First-principles data

1. W4S5Se3 (space group Cm), Cm order with 45% unlike pairs: GFN1-xTB (tight binding) energy per atom referenced to the Cm-ordered phase with 35% unlike pairs -0.426 meV/atom